DFT results

MgPt6Ga [P4/mmm]; OFR2; formation energy: -0.52 eV/atom
Y2ZnCo3 [R-3m]; rVV10 (remark: doubtful); volume: 16.4 Å³/atom